Computed values

r2SCAN+rVV10 gives a free-standing (001) film of 6 cation layers cut from polar orthorhombic (Pca21) HfO2 (polar axis c, bare, faces named by its polarization as cut) (remark: not checked against measurements; the film left that phase as it relaxed, and what it became depends on the search) an interlayer spacing between cation layers 1 and 2 (numbered from the positively polarized surface) of 2.634 Å, an interlayer spacing between cation layers 2 and 3 (numbered from the positively polarized surface) of 2.622 Å, an interlayer spacing between cation layers 3 and 4 (numbered from the positively polarized surface) of 2.615 Å, an interlayer spacing between cation layers 4 and 5 (numbered from the positively polarized surface) of 2.622 Å and an interlayer spacing between cation layers 5 and 6 (numbered from the positively polarized surface) of 2.634 Å.
r2SCAN+rVV10 predicts that an isolated slab with 7 metal-atom layers built from bulk antipolar Pbca ZrO2 in the (210) orientation (bare slab, Miller indices for a 10.1 × 5.3 × 5.1 Å cell) (remark: not checked against measurements) has a distance between cation planes 1 and 2, counting from the side with the higher vacuum potential of 1.836 Å, a distance between cation planes 2 and 3, counting from the side with the higher vacuum potential of 1.684 Å, a distance between cation planes 3 and 4, counting from the side with the higher vacuum potential of 2.047 Å, a distance between cation planes 4 and 5, counting from the side with the higher vacuum potential of 1.528 Å, a distance between cation planes 5 and 6, counting from the side with the higher vacuum potential of 2.223 Å and a distance between cation planes 6 and 7, counting from the side with the higher vacuum potential of 1.303 Å.
r2SCAN+rVV10 predicts that a free-standing (110) slab of nonpolar orthorhombic (Pbcn) Hf0.5Zr0.5O2 with 6 cation layers (indices based on a 5.0 × 5.7 × 5.2 Å unit cell, layered Hf/Zr ordering, bare surfaces) (remark: not checked against measurements) has a separation of cation layers 1 and 2 (layer 1 outermost, mean of the two faces) of 3.721 Å, a separation of cation layers 2 and 3 (layer 1 outermost, mean of the two faces) of 3.724 Å and a separation of cation layers 3 and 4 (layer 1 outermost, mean of the two faces) of 3.732 Å.